crystal	method	remark	result
lone rhodium adatom on otherwise adsorbate-free β-Si₃N₄(0001)	r2SCAN+rVV10	the surface is metastable, as it has a lower form	shortest interatomic distance to N at the equilibrium adsorption site (lowest in energy) 2.05 angstrom; vertical adatom height in the most favourable adsorption site, referenced to the clean surface's outermost atom 0.30 angstrom; net Bader charge at the lowest-energy adsorption site 0.24 e; absolute Hirshfeld spin moment of the adatom at its most stable site 0.88 μB
Ti monomer on bare AlN(101̄0)	r2SCAN+rVV10	-	nearest-neighbour distance to N at the saddle point for the most facile hop 1.80 angstrom; adatom height at the transition state of the easiest hop, relative to the clean surface's outermost atom 1.69 angstrom; net atomic charge from Bader analysis at the saddle of the easiest hop 0.83 e; abs(m_s) of the adatom from Hirshfeld partitioning, saddle point of the lowest-barrier hop 0.87 μB
Zn monomer on bare GaN(101̄0)	r2SCAN+rVV10	-	shortest interatomic distance to N at the equilibrium adsorption site (lowest in energy) 2.01 angstrom; vertical adatom height in the most favourable adsorption site, referenced to the clean surface's outermost atom 1.52 angstrom; net Bader charge at the lowest-energy adsorption site 0.34 e; absolute Hirshfeld spin moment of the adatom at its most stable site 0.00 μB
single Mn adatom on θ-TaN(0001), with a full layer of NH in the places of the next N	rev-vdW-DF2	an idealized termination	nearest-neighbour distance to N at the saddle point for the most facile hop 2.05 angstrom; adatom height at the transition state of the easiest hop, relative to the clean surface's outermost atom 0.46 angstrom; net atomic charge from Bader analysis at the saddle of the easiest hop 0.71 e; abs(m_s) of the adatom from Hirshfeld partitioning, saddle point of the lowest-barrier hop 4.91 μB